melt-quenched amorphous GaGeTe (atomic ratio Ga:Ge:Te = 12:24:64)
functional: r²SCAN with HSE06's shift
remark: a learned potential made the glass
n (λ = 1550 nm): 4.155

amorphous Ge20Se64S16
functional: r²SCAN with HSE06's shift
remark: a learned potential made the glass
n (λ = 1550 nm): 2.373